{"compound": "K2CuNiF6", "space_group": "#139", "system": "barium replacing potassium, 1 in 6", "method": "DFT-r2SCAN", "highest spin magnetic moment among all atomic sites [μ_B]": 1.739}
{"compound": "Co3Al2Si", "space_group": "#123", "method": "DFT-HSE06", "remark": "doubtful: it includes the strain energy of another functional's geometry", "enthalpy of formation [eV per atom]": -0.49}
{"compound": "Ga4Al4P7As", "space_group": "#1", "system": "neutral gallium vacancy (site 3 of 4), 32-atom cell", "method": "DFT-HSE06", "theoretical largest energy gap near the Fermi level [eV]": 1.637, "theoretical electronic gap between occupied and empty levels [eV]": 0.000}
{"compound": "CsLiTiF6", "space_group": "#149", "method": "PET-MAD-S 1.6 (machine-learned potential)", "enthalpy of formation [eV per atom]": -3.54}